According to HSE06 + spin-orbit coupling, holes in alpha-lithium aluminate [R-3m, #166] has a highest power factor over relaxation time (300 K) of 28 ×10¹⁰ W/(m K² s), a highest power factor over relaxation time (600 K) of 62 ×10¹⁰ W/(m K² s) and a highest power factor over relaxation time (900 K) of 90 ×10¹⁰ W/(m K² s). At the r²SCAN + spin-orbit coupling level, electrons in BiS2 (bismuth disulfide) [P2_1, #4] (remark: The undoped crystal's own electrons and holes change the coefficient by 10 μV/K or more up to 10¹⁹ per cm³ at 900 K, and the second set's often at heavier doping and lower temperature too. Those values hang on the gap, and on giving electrons and holes the same relaxation time. r2SCAN usually makes a gap too narrow. HSE06 gives these bands a gap of 0.96 eV) shows a highest power factor over relaxation time (300 K) of 6.2 ×10¹⁰ W/(m K² s), a highest power factor over relaxation time (600 K) of 20 ×10¹⁰ W/(m K² s) and a highest power factor over relaxation time (900 K) of 34 ×10¹⁰ W/(m K² s).